First-principles data

crystal  system  method  minimum Zr-Pt distance between adsorbate Zr and surface Pt [Å]
ZrCl4 adsorbed on bare Pt(111)  coverage 0.94 per nm², intact  rev-vdW-DF2  2.54